Simulation summary

- CsSnCl3 (space group Pnma), (110) surface: r²SCAN+rVV10 specific surface energy 0.19 J/m²
- GaInSb$_{2}$ (space group Pmc2$_{1}$), (110) slab: r²SCAN+rVV10 specific surface energy 0.51 J/m²
- Ti$_{2}$Fe$_{2}$TeSe (space group P$\bar{4}$m2), (201) slab, without spin polarization: r²SCAN+rVV10 (remark: may be polar) specific surface energy 1.91 J/m²
- Os$_{3}$CoSi$_{4}$ (space group R3), (10$\bar{1}$4) slab: r²SCAN specific surface energy 2.22 J/m²
- PdBa$_{2}$H$_{4}$ (space group P2$_{1}$/c), (10$\bar{2}$) slab: r²SCAN+rVV10 specific surface energy 0.59 J/m²
- Au$_{2}$Cu$_{3}$Y (space group R3m), (20$\bar{2}$5) slab: r²SCAN specific surface energy 1.47 J/m²
- SiS2 (space group I41/acd), (101) surface: r²SCAN specific surface energy 0.50 J/m²
- Pd$_{2}$MnLi (space group Fm$\bar{3}$m), (331) slab: r²SCAN specific surface energy 1.41 J/m²
- TiVO$_{5}$H (space group Pnma), (001) slab: r²SCAN+U+rVV10 specific surface energy 0.68 J/m²
- Sc$_{2}$PbO$_{4}$ (space group Pnma), (100) slab: r²SCAN specific surface energy 0.59 J/m²
- BiY$_{3}$O$_{7}$ (space group P$\bar{1}$), (120) slab: r²SCAN specific surface energy 1.08 J/m²
- MgNa$_{2}$GeO$_{4}$ (space group Pc), (230) slab: r²SCAN (remark: may be polar) specific surface energy 0.93 J/m²
- CdCa$_{3}$Se$_{4}$ (space group Pm$\bar{3}$m), (110) slab: r²SCAN+rVV10 specific surface energy 0.73 J/m²
- Ag2BeSnS4 (space group I-4), (101) surface: r²SCAN specific surface energy 0.43 J/m²
- β-Ta (space group P4$_{2}$/mnm), (111) slab: r²SCAN specific surface energy 2.83 J/m² [measured: Ta (Im-3m): mean surface energy = 2.5 J/m² (solid-vapor, at the melting point)]
- Sc$_{5}$O$_{2}$N$_{3}$ (space group R$\bar{3}$m), (0001) slab: r²SCAN specific surface energy 2.02 J/m²
- CoGa2N3 (space group P-4m2), (100) surface: r²SCAN specific surface energy 1.83 J/m²
- AgCu2SbSe4 (space group I-42m), (102) surface: r²SCAN specific surface energy 0.30 J/m²
- InZn$_{3}$LiS$_{5}$ (space group I$\bar{4}$), (101) slab: r²SCAN+rVV10 (remark: may be polar) specific surface energy 0.78 J/m²
- SrO$_{2}$·8H$_{2}$O (space group P2/c), (100) slab: r²SCAN (remark: may be polar) specific surface energy 0.34 J/m²
- Ta$_{3}$S (space group P4/nmm), (001) slab: r²SCAN+rVV10 specific surface energy 0.34 J/m²
- Sm5ZrN6 (space group P63/mmc), (11-20) surface: r²SCAN specific surface energy 1.84 J/m²
- PtRuP8F24 (space group Amm2), (110) surface: r²SCAN+rVV10 (remark: perhaps lowered by a distortion) specific surface energy 0.10 J/m²
- PtTe$_{6}$ (space group R$\bar{3}$), (11$\bar{2}$0) slab: r²SCAN+rVV10 specific surface energy 0.34 J/m²
- AgCsTe (space group P$\bar{1}$), (010) slab: r²SCAN+rVV10 specific surface energy 0.25 J/m²
- Sn$_{3}$GeO$_{8}$ (space group C2/c), (221) slab: r²SCAN specific surface energy 1.46 J/m²
- Lu$_{2}$Ge$_{2}$O$_{7}$ (space group C2/m), (111) slab: r²SCAN specific surface energy 1.25 J/m²
- TaNi$_{2}$Si (space group P6$_{3}$/mmc), (11$\bar{2}$3) slab, without spin polarization: GGA-PBEsol specific surface energy 2.78 J/m²
- AcSCl (space group F$\bar{4}$3m), (110) slab, alt. termination: r²SCAN+rVV10 specific surface energy 0.62 J/m²
- NbOBr3 (space group P-421m), (210) surface: r²SCAN+rVV10 specific surface energy 0.14 J/m²
- SnPdTe (space group P2$_{1}$3), (201) slab: r²SCAN specific surface energy 0.69 J/m²
- Ag5Ga6O12 (space group P-3m1), (10-11) surface: r²SCAN specific surface energy 0.79 J/m²